First-principles data

La2AgAuIn2Ga4 [C2]; vdW-DF-C09; DOS within ~0.2 eV of E_F 0.312 states/eV per atom
La2ScSn2 [Immm], using the La2ScGe2 cell parameters; PBEsol; DOS within ~0.2 eV of E_F 0.956 states/eV per atom; direction-averaged Drude plasma frequency 2.676 eV; directionally averaged resistivity–mean free path product 20.88 10⁻¹⁶ Ω m²
ordered TiSSe0.5Te0.5 [P3m1]; rev-vdW-DF2; DOS within ~0.2 eV of E_F 0.411 states/eV per atom
hcp Co [P63/mmc]; rMS-RPBEl; DOS within ~0.2 eV of E_F 0.833 states/eV per atom; electron spin polarization in an energy window around E_F -66.02 %; maximum spin magnetic moment on a single atom 1.718 μ_B; vs lab value: ordered moment 1.72 μB (for Co, 0 K, neutron diffraction)
Re3Ga [Fm-3m], using the Mn3Ga cell parameters; r2SCAN-L; DOS within ~0.2 eV of E_F 0.759 states/eV per atom
ZrTe2 [P63mc]; rVV10+SOC; DOS within ~0.2 eV of E_F 0.356 states/eV per atom
Ti3VCN3 [P4mm]; optB88-vdW; DOS within ~0.2 eV of E_F 0.520 states/eV per atom
delafossite PtCoO2; r2SCAN; DOS within ~0.2 eV of E_F 0.118 states/eV per atom; direction-averaged Drude plasma frequency 4.829 eV; basal-plane Drude plasma energy ħω_p 5.914 eV; directionally averaged resistivity–mean free path product 22.25 10⁻¹⁶ Ω m²; product of resistivity and electron mean free path in the ab plane 14.84 10⁻¹⁶ Ω m²